DFT results

Task: estimate the a fit to the RPA's screening (on r²SCAN's bands) result for Al3MgON3 (space group No. 31).
Answer: inverse screening length μ 1.36 Å⁻¹

Q: What does a fit to the RPA's screening (on r²SCAN's bands) give for As2Cl5 (space group No. 2)?
A: The inverse screening length μ is 1.19 Å⁻¹.

Q: What does a fit to the RPA's screening (on r²SCAN's bands) give for lithium metavanadate (LiVO3) (space group No. 161)?
A: The inverse screening length μ is 1.41 Å⁻¹.

Q: What does a fit to the RPA's screening (on r²SCAN's bands) give for MgNaBrCl2 (space group No. 62)?
A: The inverse screening length μ is 1.25 Å⁻¹.

Q: What does a fit to the RPA's screening (on r²SCAN's bands) give for AlCd2CuTe4 (space group No. 82)?
A: The inverse screening length μ is 1.15 Å⁻¹.

Task: estimate the a fit to the RPA's screening (on r²SCAN's bands) result for MgK6Br8 (space group No. 225).
Answer: inverse screening length μ 1.17 Å⁻¹

Q: What does a fit to the RPA's screening (on r²SCAN's bands) give for Mg2CaAsP (space group No. 156)?
A: The inverse screening length μ is 1.18 Å⁻¹.

Q: What does a fit to the RPA's screening (on r²SCAN's bands) give for Li2MgSe2 (space group R3m)?
A: The inverse screening length μ is 1.15 Å⁻¹.

Q: What does a fit to the RPA's screening (on r²SCAN's bands) give for Ti4BeZn3Cs8O16 (space group No. 6)?
A: The inverse screening length μ is 1.30 Å⁻¹.

Q: What does a fit to the RPA's screening (on r²SCAN's bands) give for tantalum oxytribromide (TaOBr3) (space group No. 139)?
A: The inverse screening length μ is 1.09 Å⁻¹.

Q: What does a fit to the RPA's screening (on r²SCAN's bands) give for ZnCdS2 (space group No. 122)?
A: The inverse screening length μ is 1.26 Å⁻¹.

Task: estimate the a fit to the RPA's screening (on r²SCAN's bands) result for MgBa2O3 (space group No. 15).
Answer: inverse screening length μ 1.34 Å⁻¹